Simulation summary

When a Zn atom (neighbours O at 1.95, 1.96, 2.05 and 2.18 Å; H at 1.83 Å; nearest metal Zn at 2.76 Å; 1.83 Å from the defect) at an O vacancy holding one H (charge -1; as H on metal; the missing O was bonded to 3 In and 1 Zn; nearest metals In at 1.7 Å, In at 2.3 Å, In at 2.5 Å, In at 2.5 Å and Zn at 3.5 Å) in a-In-Zn-O (cation ratio In:Zn = 1:1) is calculated with HSE06 ΔSCF on r2SCAN geometries (remark: not checked against measurements; a learned potential made the glass; it may ionize in a larger cell; metals trap two of the electrons, and in HSE06 such forms are almost never as stable as charge +1; without the cell's charged background, about 0.2 eV higher per unit of positive charge), the Zn 2p chemical shift in binding energy, referenced to the average of all Zn sites in the defect-free film is -0.26 eV.